Simulation summary

* amorphous phase of In-Ga-Zn-O with 1:3:6 cation stoichiometry, O atom (neighbours Ga at 1.87 Å (which has 4 O), Zn at 1.96 Å (4 O), In at 2.17 Å (6 O), Zn at 2.24 Å (5 O)), defect-free, quenched sample 3: HSE06 ΔSCF on r2SCAN geometries (remark: not checked against measurements; a learned potential made the glass) O 1s chemical shift in binding energy, referenced to the average of all O sites in the defect-free film 0.03 eV
* the reaction CH3N* → CH2N* + H* on Si-terminated PtSi(011) (axes b < a < c): harmonic transition-state theory on optB88-vdW//rev-vdW-DF2 (remark: the same calculation in rev-vdW-DF2 missed its lab check on barriers) common logarithm of the rate constant of the back reaction in s⁻¹ per site, at 300 °C and unit coverages 4.1
* single O2 molecule interacting with a perfect freestanding hexagonal SiO2 bilayer, in its well within the opening: RPBE-D3(0) on r2SCAN+rVV10 geometries net spin magnetisation 2 Bohr magnetons
* Si(100)-(2×1), with one H on each dimer atom, after replacing 0.8 H per nm² by Cl, reaction H(surface) + 1/2 Cl2(g) → Cl(surface) + 1/2 H2(g), 1.18 nm² cell: rev-vdW-DF2//r2SCAN+rVV10 (remark: r2SCAN+rVV10 missed its lab check on metals) coverage-averaged reaction energy, 0 → this coverage -1.71 eV
* bare Cu(111) versus dried amorphous SiO2, with strained, exposed Si and 1.4 free OH per nm², initial uptake of tetrakis(ethylmethylamido)hafnium with no inhibitor, precursor at 10 Pa: transition-state theory on r2SCAN+rVV10 (no better than guessing on published processes) (remark: this method missed its lab check on sticking probabilities; first steps on ideal surfaces, not a film's selectivity; one patch of a glass that a learned potential made; the slab has a lower form; this approach missed its lab check on selectivity; uptake on Cu(111) may be too high; uptake on dried SiO2 may be too high) log10 of the uptake rate on Cu(111) over that on dried SiO2 (150 °C) 0.0, log10 of the uptake rate on Cu(111) over that on dried SiO2 (250 °C) 0.0, log10 of the uptake rate on Cu(111) over that on dried SiO2 (350 °C) 0.0
* reaction RhClBr2(g) + e⁻ → RhClBr⁺(g) + Br⁻(g) + e⁻: CCSD(T)//ωB97X-D3(BJ) (remark: not checked against measurements; a ground state's spin is unsure) thermochemical threshold Eth(0 K) 8.29 eV
* reactant complex of the gas-phase reaction Al(CH3CH(CH3)O)(CH3)2 + SiH3OH → Al(OSiH3)(CH3)2 + CH3CH(CH3)OH, singlet; second reactant: a molecular model of a lone silanol, in its smallest model; surface modeled: silica: ωB97X-D3(BJ) S − ΣS(free reactants) at 298 K, 1 bar -179.2 J/(mol K), sum of Hirshfeld atomic charges Σq over the fragment from reactant 1 -0.22 e
* AbC AbC-stacked parallel PtSe2-on-HfSe2 heterobilayer, sites lettered from the bottom, anions in capitals, strained to a common lattice: HSE06 on r2SCAN+rVV10 geometries (remark: not checked against measurements) calculated energy band gap 1.12 eV